1. HfNb2Si2C5 (R3m): HISS volume per atom 12.8 Å³ per atom
2. TaNb2Au6Pb3 (Cmmm): DFT (PBEsol) lowest zone-centre optic mode frequency (negative when imaginary) 20.06 cm-1